{"compound": "SnPbI₆", "system": "2D slab, +1.2% biaxial strain in its plane", "method": "GGA-PBEsol", "CBM depth below vacuum [eV]": 5.26}
{"compound": "SnTi₃S₈", "system": "2D slab, on the lattice of Zr3SnS8", "method": "r²SCAN", "CBM depth below vacuum [eV]": 6.71}
{"compound": "As2Se3", "system": "sheet", "method": "RPBE", "CBM depth below vacuum [eV]": 4.39}
{"compound": "ordered Hf₀.₅Zr₀.₅S₂", "system": "2D slab, +2.4% uniaxial strain along a shortest lattice vector, other dimensions held", "method": "DFT-LDA", "CBM depth below vacuum [eV]": 5.48}
{"compound": "Ga₂In₂Se₃Te", "system": "2D slab, +0.75% biaxial strain in its plane", "method": "GGA-PBE", "remark": "doubtful", "CBM depth below vacuum [eV]": 4.14}
{"compound": "MoW₂S₆", "system": "2D slab", "method": "HSE03", "CBM depth below vacuum [eV]": 3.79}
{"compound": "SnMgS₂", "system": "2D slab, +1% uniaxial strain along a shortest lattice vector", "method": "GGA-PBE", "remark": "doubtful", "CBM depth below vacuum [eV]": 4.66}
{"compound": "As₂SeS₂", "system": "2D slab", "method": "PBE+D3", "CBM depth below vacuum [eV]": 3.72}